Calculated properties

Within TASK, Ga2MgSrZn (I-4m2, tetragonal) is found to have a DOS near E_F (about ±0.4 eV) of 0.352 states/eV per atom.

Al12NbTiW2 (Pmmm, orthorhombic) was studied in MS-B86bl, where its DOS near E_F (about ±0.4 eV) equals 0.349 states/eV per atom.

Within HSE06, the (001) surface of SrHN (Cmcm) (10.8 Å film) is found to have a film thickness (nucleus to nucleus) of 9.890 Å and a shortest interatomic distance of 1.033 Å.

A 2D slab of OPb (Pnma, orthorhombic) (2 ML) was studied in r²SCAN+rVV10, where its mean nearest-neighbor separation equals 2.223 Å, its thickness d from the bottommost to the topmost atom equals 8.876 Å and its average spacing between neighboring layers equals 6.095 Å.

Ti substituting for Sc in Sc2Pt9Ni (P4/mmm) (1 in 4) was studied in PBEsol, where its lattice constant a equals 3.902 Å, its unit-cell parameter c equals 11.71 Å, its doped-site bond distance d_avg, averaged over the 12 nearest neighbours equals 2.752 Å and its volume change per atom equals -0.746 %.

Within EV93, the Cs2H6Si (11-20) surface (P-3m1, trigonal) (11.5-Å-thick slab) is found to have a CBM depth below vacuum of 1.80 eV.

Within LDA, the CdMgSe3Zn (11-20) surface (P3m1, trigonal) (4.2-Å-thick slab) is found to have a theoretical band gap of 2.32 eV.

A neutral Sb vacancy (site 1 of 2) in In3NPSb (Cm, monoclinic) (vs. pure elements, 36 atoms/cell) was studied in PBEsol, where its energy of formation equals 0.34 eV.

Within r2SCAN, Gd2NbO8Ta (P2, monoclinic) is found to have a ΔE_f of -3.50 eV atom⁻¹.

Within v2-sregTM, the AuBa2Cu (110) surface (Fm-3m, cubic) (5.5-Å-thick slab) (remark: doubtful) is found to have a DOS near E_F (about ±0.2 eV) of 0.982 states/eV per atom.

Within DSH, an In substitutional on Sn in orthorhombic O3SnSr (Pnma, orthorhombic) (doped with 25% indium) (remark: doubtful) is found to have a total spin moment per cell of 0.250 Bohr magnetons and a maximum spin magnetic moment on a single atom of 0.069 Bohr magnetons.

A Te substitutional on S in Nb5S4 (I4/m, tetragonal) (1-in-12 replacement) was studied in rMS-RPBEl, where its DOS near E_F (about ±0.4 eV) equals 0.495 states/eV per atom.